RuNbO$_4$ (P$\bar{4}$2$_1$m, no. 113), F substituting for O (F$_{\mathrm{O}}$) (next to 1 Nb and 2 Ru), 1 out of 16 by HSE06 (remark: doubtful: the cell isn't fully relaxed) -> energy of substitution -0.69 eV